First-principles data

GeSiO4 (space group #5) (at 12 GPa) was studied in PBE+D3(BJ), where its conduction-band effective mass equals 0.51 m0.
In2ClBr (space group #123) was studied in DFT-r2SCAN (remark: doubtful), where its conduction-band effective mass equals 0.20 m0.
Within GLLB-SC, CaGa2Se4 (space group I-4) is found to have a conduction-band effective mass of 0.29 m0.
zinc-blende InP (space group F-43m) was studied in DFT-r2SCAN, where its conduction-band effective mass equals 0.07 m0. Experimentally, it has an electron mass of 0.077 m_e (conductivity).
Within GFN1-xTB (tight binding), 24R-SiC is found to have a conduction-band effective mass of 0.58 m0. In experiments on SiC (phase not stated), the electron mass is 0.6 m_e.
Within GFN1-xTB (tight binding), W3MoS7Se (space group #156) (uniaxially strained by -1.5% along [1-100], zero transverse strain) (remark: doubtful) is found to have a conduction-band effective mass of 1.18 m0.
Within DFT-PBE, CaSrTi2O6 (space group #99) (+1.5% (001) biaxial strain) (remark: doubtful) is found to have a conduction-band effective mass of 0.65 m0.
Within DFT-PBE, Li2TaNbO6 (space group #146) (-1% (0001) biaxial strain) (remark: doubtful) is found to have a conduction-band effective mass of 1.43 m0.
Within DFT-r2SCAN, MgGeN2 (space group P3m1) is found to have a conduction-band effective mass of 0.16 m0.
Pb2HfTiO6 (space group #99) was studied in r2SCAN+rVV10 (remark: doubtful), where its conduction-band effective mass equals 1.06 m0.
LaScB2S6 (space group #148) (with the lattice vectors of LuScB2S6) was studied in DFT-PBEsol, where its conduction-band effective mass equals 0.77 m0.
LaAlS3 (space group #119) was studied in DFT-r2SCAN, where its conduction-band effective mass equals 0.46 m0.
NaAgCl2 (space group #123) was studied in rev-vdW-DF2, where its conduction-band effective mass equals 0.30 m0.
Within DFT-PBE, PbCO3 (space group #62) is found to have a conduction-band effective mass of 0.85 m0.
Within GLLB-SC, HfZrSi2O8 (space group #38) (at 3 GPa) is found to have a conduction-band effective mass of 0.43 m0.
Within DFT (LDA), Na3AlP2 (space group C2/c) (-4.5% biaxial strain in the (001) plane) is found to have a conduction-band effective mass of 0.49 m0.
Ge4SSe2Te (space group #6) was studied in DFT-r2SCAN, where its conduction-band effective mass equals 0.24 m0.
SnGeSi2O8 (space group #1) was studied in PW91, where its conduction-band effective mass equals 0.64 m0.
Within revPBE, Cs2Pb2F3Br3 (space group #25) (remark: doubtful) is found to have a conduction-band effective mass of 0.64 m0.
Within PBE+D3(BJ), Sn2SSe3 (space group #12) (-1% (100) biaxial strain) (remark: doubtful) is found to have a conduction-band effective mass of 0.30 m0.
Within DFT-PBEsol, Sc3AlO6 (space group #146) (remark: doubtful) is found to have a conduction-band effective mass of 2.41 m0.
Within DFT-r2SCAN, MgZnO2 (space group #8) (+4.5% strain applied along the [001] axis) is found to have a conduction-band effective mass of 0.28 m0.
Within GLLB-SC, GaAl5P6 (space group #8) (remark: doubtful) is found to have a conduction-band effective mass of 0.34 m0.
Pb2ScTaO6 (space group #38) was studied in DFT-PBEsol (remark: doubtful), where its conduction-band effective mass equals 0.34 m0.